At the r²SCAN level, Pr₃Sb₅O₁₂ [I4̄3m] (remark: signs depend on the cell's orientation) shows a piezoelectric polarisation per unit strain, e14 of 0.26 C m⁻².
According to r²SCAN+U and HSE06, LaCuFeO4(O2) [P1] (remark: signs depend on the cell's orientation) has a piezoelectric polarisation per unit strain, e31 of 0.00 C m⁻², a piezoelectric polarisation per unit strain, e32 of -0.50 C m⁻², a piezoelectric polarisation per unit strain, e33 of -0.33 C m⁻², a piezoelectric polarisation per unit strain, e34 of 0.20 C m⁻², a piezoelectric polarisation per unit strain, e35 of -0.21 C m⁻² and a piezoelectric polarisation per unit strain, e36 of -0.10 C m⁻².
According to r²SCAN+rVV10 and r²SCAN, Sr₄OI₆ [P6₃mc] (remark: signs depend on the cell's orientation) has a piezoelectric polarisation per unit strain, e15 of -0.03 C m⁻², a piezoelectric polarisation per unit strain, e31 of 0.00 C m⁻² and a piezoelectric polarisation per unit strain, e33 of -0.08 C m⁻².
At the r²SCAN level, Cu₂CdGeSeS₃ [Cm] (remark: signs depend on the cell's orientation) shows a piezoelectric polarisation per unit strain, e31 of 0.16 C m⁻², a piezoelectric polarisation per unit strain, e32 of -0.09 C m⁻², a piezoelectric polarisation per unit strain, e33 of 0.07 C m⁻² and a piezoelectric polarisation per unit strain, e35 of 0.00 C m⁻².
At the r²SCAN level, BiGeF₇ [P2₁] (remark: signs depend on the cell's orientation) shows a piezoelectric polarisation per unit strain, e14 of -0.04 C m⁻², a piezoelectric polarisation per unit strain, e16 of -0.31 C m⁻², a piezoelectric polarisation per unit strain, e21 of -0.26 C m⁻², a piezoelectric polarisation per unit strain, e22 of -0.39 C m⁻², a piezoelectric polarisation per unit strain, e23 of -0.09 C m⁻² and a piezoelectric polarisation per unit strain, e25 of -0.18 C m⁻².
At the r²SCAN+rVV10 and r²SCAN level, AgMgGaSe3 [Cm] (remark: signs depend on the cell's orientation) shows a piezoelectric polarisation per unit strain, e11 of -0.17 C m⁻², a piezoelectric polarisation per unit strain, e12 of 0.00 C m⁻², a piezoelectric polarisation per unit strain, e13 of 0.13 C m⁻², a piezoelectric polarisation per unit strain, e15 of 0.14 C m⁻², a piezoelectric polarisation per unit strain, e24 of -0.12 C m⁻² and a piezoelectric polarisation per unit strain, e26 of -0.02 C m⁻².
At the r²SCAN+U and HSE06 level, FeV₃O₈ [Cm] (remark: signs depend on the cell's orientation) shows a piezoelectric polarisation per unit strain, e31 of -0.75 C m⁻², a piezoelectric polarisation per unit strain, e32 of -0.53 C m⁻², a piezoelectric polarisation per unit strain, e33 of -1.35 C m⁻² and a piezoelectric polarisation per unit strain, e35 of 0.04 C m⁻².
At the r²SCAN level, Na2ZnSi3O8 [P21] (remark: signs depend on the cell's orientation) shows a piezoelectric polarisation per unit strain, e14 of -0.07 C m⁻², a piezoelectric polarisation per unit strain, e16 of 0.01 C m⁻², a piezoelectric polarisation per unit strain, e21 of 0.08 C m⁻², a piezoelectric polarisation per unit strain, e22 of -0.11 C m⁻², a piezoelectric polarisation per unit strain, e23 of -0.05 C m⁻² and a piezoelectric polarisation per unit strain, e25 of -0.06 C m⁻².